formula	space group	case	theory	remark	result
Pt2Si3	P6_3/mmc, no. 194	geometry optimized at the r²SCAN level	LAK + Boltzmann transport with a constant mean free path	the same calculation in r2SCAN missed its lab check	ordinary low-field Hall coefficient R_H for B ∥ a at 295 K (negative for electrons) 2.41 ×10⁻¹⁰ m³/C; low-field ordinary Hall coefficient R_H at 295 K for B ∥ c 0.311 ×10⁻¹⁰ m³/C; direction-averaged ordinary low-field Hall coefficient R_H at 295 K (negative for electrons) 1.71 ×10⁻¹⁰ m³/C
Mo	Im-3m, no. 229	kink in a ledge lying along [001] on the (110) surface plane, vicinal model: unreconstructed (14 7 -1), interkink distance = 10.9 Å, terrace width = 6.6 Å, Mo site average for coordination 10 within 3.25 Å	GGA-PBEsol	-	outward displacement from the bulk position normal to the vicinal surface -0.05 angstrom; average change from bulk in the lengths of bonds to neighboring atoms -1.8 %; centroid of the occupied d-projected DOS with respect to E_F -2.49 eV